Computed values

| compound | symmetry | functional | result |
|---|---|---|---|
| monoclinic IrAg<sub>2</sub>O<sub>5</sub> | C2/c, #15 | hybrid DFT (HSE06) | theoretical band-gap energy 0.00 eV |
| tetragonal In<sub>2</sub>Mg<sub>9</sub>Ba | I4<sub>1</sub>/amd, #141 | DFT (r2SCAN) | optical reflectivity R at 450 nm 78 %; optical reflectivity R at 550 nm 75 %; optical reflectivity R at 633 nm 74 %; optical reflectivity R at 650 nm 74 % |